Computed values

crystal	symmetry	case	method	remark	result
cubic Li₂Mg₂P₃O₉N	P2₁3, no. 198	-	DFT-r2SCAN	-	average volume per atom 11 Å³/atom
(Ba₀.₇₅Sr₀.₂₅)₂Nb₅O₉	P4/mmm, no. 123	configurationally random alloy	DFT-r2SCAN	-	enthalpy of formation -2.8 eV per atom
monoclinic Sr₂Hf₃O₈	C2/m, no. 12	oxygen self-interstitial (Oᵢ)	r²SCAN with HSE06 band edges	-	charge-state transition level (+/2+) referenced to the VBM 0.56 eV; charge-state transition level (+/2+) under the CBM 5.39 eV; charge-state transition level (0/+) referenced to the VBM 0.91 eV; charge-state transition level (0/+) under the CBM 5.04 eV; charge-state transition level (-/0) referenced to the VBM 2.63 eV; charge-state transition level (-/0) under the CBM 3.32 eV
trigonal potassium hexafluorogermanate	-	arsenic-for-germanium substitution (As_Ge), growth conditions giving the lowest defect formation energy	r²SCAN with HSE06 band edges	further charges may be stable	defect formation energy E^f for a mid-gap Fermi level -0.38 eV